Calculated properties

r²SCAN+rVV10 predicts that the reaction La-O + HBr → La-Br + H-O of one molecule with one La-O bond in non-crystalline La2O3 (at one 2.48 Å bond picked as typical, with the attacked La bonded to 7 O, and the leaving O to 4 La at angles of 93°, 98° and 103° to the bond, in the product) (remark: a learned potential made the glass; other bonds change too; the molecule falls apart with no barrier; the attacked bond doesn't fully break) has a distance between the attacked La and the leaving O of 2.60 Å, a La(attacked)–Br(molecule) distance of 3.10 Å, a separation between the incoming molecule's Br and the transferred H of 2.42 Å and an internuclear distance r from the migrating H to the leaving-group O of 0.97 Å.